Calculated properties

According to PBEsol ΔSCF on HSE06 geometries, an O atom (bonded to 1 H at 0.99 Å, 1 Al at 1.99 Å, 1 Zn at 2.07 Å and 1 In at 2.39 Å; bonded to the added H; 0.7 Å into the amorphous In3GaZn2O8 from the interface) at an In vacancy with added 2 H (charge +1; 1.5 Å into the amorphous In3GaZn2O8 from the interface) in a stack of a-Al₂O₃/a-In₃GaZn₂O₈ stack (remark: atoms' shifts narrowly missed their lab check; one small model of the interface; includes a wider rearrangement of the stack) has a ΔE_B(O 1s) referenced to the average line position inside the a-In₃GaZn₂O₈ layer without the defect of 1.30 eV, an initial-state contribution to the O 1s core-level shift relative to the mean line position inside defect-free amorphous In₃GaZn₂O₈ of 0.35 eV and a final-state contribution to the O 1s core-level shift relative to the mean line inside defect-free amorphous In₃GaZn₂O₈ of 0.95 eV.